At the HSE level, C on Al's site next to a vacancy of O in α-Al2O3 in R-3c (remark: C_Al–v_O can rearrange into a lower defect) shows a binding energy (positive if they attract) (Fermi level at mid-gap) of 1.88 eV and a binding energy (positive if they attract) (between neutral defects) of 1.94 eV. According to r²SCAN, a complex of an aluminum-on-hafnium substitution and a strontium-on-hafnium substitution (Al_Hf–Sr_Hf) in o-HfO2 in Pca2_1 has a binding energy (positive if they attract) (Al_Hf(-1) + Sr_Hf(-2) → Al_Hf–Sr_Hf(-3)) of 0.11 eV. At the r²SCAN level, a complex of a scandium-on-zirconium substitution and a silicon-on-zirconium substitution (Sc_Zr–Si_Zr) in m-ZrO2 shows a binding energy (positive if they attract) (Sc_Zr(-1) + Si_Zr(+1) → Sc_Zr–Si_Zr(0)) of 0.47 eV and a binding energy (positive if they attract) (Sc_Zr(-1) + Si_Zr(0) → Sc_Zr–Si_Zr(-1)) of 0.23 eV. At the HSE level, a complex of a carbon-on-silicon substitution and a silicon vacancy defect (C_Si–Vac_Si) in quartz (SiO2) in P3_221 (remark: C_Si–v_Si(0) may not be converged; C_Si–v_Si can rearrange into a lower defect) shows a binding energy (positive if they attract) (Fermi level at the valence band's top) of -0.14 eV, a binding energy (positive if they attract) (Fermi level at mid-gap) of 0.67 eV and a binding energy (positive if they attract) (between neutral defects) of 0.67 eV. At the r²SCAN level, a complex of a boron-on-gallium substitution and a cadmium-on-gallium substitution (B_Ga–Cd_Ga) in wurtzite GaN in P6_3mc shows a binding energy (positive if they attract) (B_Ga(+1) + Cd_Ga(0) → B_Ga–Cd_Ga(+1)) of 0.58 eV, a binding energy (positive if they attract) (B_Ga(0) + Cd_Ga(0) → B_Ga–Cd_Ga(0)) of 0.28 eV and a binding energy (positive if they attract) (B_Ga(0) + Cd_Ga(-1) → B_Ga–Cd_Ga(-1)) of 0.24 eV. At the PBE0 level, a complex of a carbon-on-oxygen substitution and hydrogen at an interstitial site (C_O–H_i) in bixbyite In2O3 (remark: the host may rearrange around C_O–H_i(+3)) shows a binding energy (positive if they attract) (C_O(+2) + H_i(+1) → C_O–H_i(+3)) of 0.04 eV.